r²SCAN run on calcium diazenide (101) [I4/mmm, tetragonal], half a layer of N termination above half a layer of N and Ca finished: directionally averaged tensile surface stress = -0.1 N/m
r²SCAN run on YbNi3 (10-11) [R-3m, rhombohedral], half a layer of Yb termination above Ni finished: directionally averaged tensile surface stress = 2.2 N/m
r²SCAN run on NpOs2 [Fd-3m], (111) surface, ending in half a plane of Os over Np finished: directionally averaged tensile surface stress = 3.2 N/m
r²SCAN run on ScTi2N3 [Immm], (001) surface, ending in half a plane of ScN over TiN finished: directionally averaged tensile surface stress = 2.4 N/m
r²SCAN run on UPtGa5 (112) [P4/mmm, tetragonal], 2 Ga termination above UPtGa finished: directionally averaged tensile surface stress = 1.5 N/m
r2SCAN+rVV10 run on BaYAgSe3 (001) [P21/m, monoclinic], Se termination above YSe finished: directionally averaged tensile surface stress = 1.2 N/m
r²SCAN run on La2HfVN5 (010) [Cmc21, orthorhombic], N termination above N finished: directionally averaged tensile surface stress = -0.4 N/m
r²SCAN run on bismuth copper oxytelluride (102) [P4/nmm, tetragonal], CuO termination above Te finished: directionally averaged tensile surface stress = 0.0 N/m